Computed values

| compound | space group | functional | result |
|---|---|---|---|
| NiRh3Ga4 | Fmmm | r2SCAN meta-GGA | shortest Ni–Ga bond length 2.57 Å; shortest Rh–Ga bond length 2.57 Å |
| PuAu₂Cl₆ | C2/c | r2SCAN+rVV10 | shortest Au–Cl bond length 2.31 Å; shortest Pu–Cl bond length 2.50 Å |
| AlMgY | P6̄2m | r2SCAN meta-GGA | shortest Mg–Al bond length 2.86 Å; shortest Y–Al bond length 3.15 Å |
| MgSrBa₂ | P4/mmm | r2SCAN meta-GGA | shortest Ba–Mg bond length 3.76 Å; minimum Sr–Sr interatomic distance 4.41 Å |
| MgAu2ZnAl | P3m1 | r2SCAN meta-GGA | shortest Au–Al bond length 2.51 Å; shortest Au–Zn bond length 2.53 Å; shortest Mg–Au bond length 2.70 Å |
| CNTSe (Cu₂NiSnSe₄) | C2 | r2SCAN meta-GGA | shortest Ni–Se bond length 2.38 Å; shortest Cu–Se bond length 2.39 Å; shortest Sn–Se bond length 2.60 Å |
| KRbCs₂I₄ | P2/m | r2SCAN+rVV10 | shortest K–I bond length 3.57 Å; shortest Rb–I bond length 3.63 Å; shortest Cs–I bond length 3.78 Å |
| AlAuCu₄ | C2/m | r2SCAN meta-GGA | minimum Cu–Cu interatomic distance 2.53 Å; shortest Cu–Al bond length 2.58 Å; shortest Au–Al bond length 2.65 Å |
| C₁₉H₁₆O₂ | P2₁ | r2SCAN+rVV10 | shortest C–H bond length 1.08 Å; shortest C–O bond length 1.24 Å; minimum C–C interatomic distance 1.33 Å |
| Os₂GdB₂ | Fddd | r2SCAN meta-GGA | shortest Os–B bond length 2.07 Å; shortest Gd–B bond length 2.79 Å |
| Zn₅LaCa₄ | P4/mmm | r2SCAN meta-GGA | shortest Ca–Zn bond length 3.16 Å; shortest La–Zn bond length 3.24 Å |
| Cu₅Pd₆Nb | Cmmm | r2SCAN meta-GGA | shortest Pd–Cu bond length 2.62 Å; shortest Nb–Pd bond length 2.65 Å |
| IrNi₃Co₂ | C2/m | r2SCAN meta-GGA | minimum Co–Co interatomic distance 2.42 Å; minimum Ni–Ni interatomic distance 2.43 Å; shortest Co–Ni bond length 2.44 Å; shortest Co–Ir bond length 2.54 Å |
| Ca2(SO3)2·H2O | Pbcn | r2SCAN meta-GGA | shortest H–O bond length 0.98 Å; shortest S–O bond length 1.52 Å; shortest Ca–O bond length 2.30 Å |
| Y₈GeAs₄S₃ | R3̄m | r2SCAN meta-GGA | shortest Y–Ge bond length 2.85 Å; shortest Y–As bond length 2.86 Å; shortest Y–S bond length 2.87 Å |
| Ag₆Sr₂Ba | P6/mmm | r2SCAN meta-GGA | minimum Ag–Ag interatomic distance 2.73 Å; shortest Sr–Ag bond length 3.46 Å; shortest Ba–Ag bond length 3.48 Å |